DFT results

When F2 Ge1 O1 Sn1 (space group C2/m) is calculated with r²SCAN and r²SCAN+rVV10, the ω<sub>LO</sub>,max is 697 cm^-1.
We ran r2SCAN on F2 S3 Sn1 Sr2 (space group Pnma) and found that its vibrational contribution to the free energy at 50 K is 36 meV/atom, its vibrational contribution to the free energy at 100 K is 32 meV/atom, its vibrational contribution to the free energy at 200 K is 15 meV/atom, its vibrational contribution to the free energy at 298 K is -12 meV/atom, its vibrational contribution to the free energy at 600 K is -139 meV/atom and its vibrational contribution to the free energy at 1000 K is -365 meV/atom.
When holes in K4 O12 Sr1 U3 (space group Im-3m) is calculated with r²SCAN+SOC, the peak τ-scaled power factor σS²/τ at room temperature is 11 ×10¹⁰ W/(m K² s), the peak τ-scaled power factor σS²/τ at 600 K is 24 ×10¹⁰ W/(m K² s) and the peak τ-scaled power factor σS²/τ at 900 K is 29 ×10¹⁰ W/(m K² s).
When TmAl3(BO3)4 (space group R32) is calculated with r2SCAN, the maximum longitudinal piezoelectric stress coefficient is 0.90 C m⁻², the maximum longitudinal piezoelectric strain coefficient is 5.0 pC/N, the largest shear component of the piezoelectric strain tensor is 11.4 pC/N, the magnitude of the hydrostatic piezoelectric coefficient d<sub>h</sub> is 0.0 pC/N, the effective g<sub>33</sub> along the optimum direction is 51.8 mV m/N and the square of the maximum thickness-mode electromechanical coupling factor is 2.1 %.